Calculated properties

According to RPBE, Ti diffusion along the coincidence interface of Cu(111) with Ti-terminated TiN(111) (matched at 4:3 surface cells, rotated by 30°, TiN strained by -2.4% and -2.4%) (remark: the same calculation in r2SCAN missed its lab check; an idealized interface) has a segregation energy from its most stable site in bulk Cu (negative if bound) of -0.21 eV.

At the rev-vdW-DF2 level, Al diffusion along the coherent interface of Cu(111) with two sheets of h-BN (matched at 1:1 surface cells, rotated by 0°, BN strained by 0.7% and 0.7%) (remark: the same calculation in r2SCAN missed its lab check; an idealized interface) shows a segregation energy from its most stable site in bulk Cu (negative if bound) of -0.07 eV.

At the RPBE+D4 level, Cl diffusion along the coincidence interface of Cu(111) with two sheets of graphene (matched at 12:13 surface cells, rotated by 16.1°, graphene strained by -1.5% and -1.5%) (remark: the same calculation in r2SCAN missed its lab check; an idealized interface) shows a segregation energy from its most stable site in bulk Cu (negative if bound) of -2.35 eV.

At the RPBE level, the N-doped Σ9 (114)[1-10] symmetric tilt grain boundary in fcc Cu (0.92 solute atoms per nm²) (remark: the same calculation in r2SCAN missed its lab check; a lower structure may exist) shows a segregation energy from its most stable site in bulk Cu (negative if bound) (most stable site) of -0.42 eV.

At the GGA-PBEsol level, boron interfacial diffusion at the coincidence-lattice interface of Cu(111) against Ru(0001) (matched at 13:12 surface cells, rotated by 16.1°, Ru strained by -2.7% and -2.7%) (remark: the same calculation in r2SCAN missed its lab check; an idealized interface) shows a segregation energy from its most stable site in bulk Cu (negative if bound) of -1.62 eV.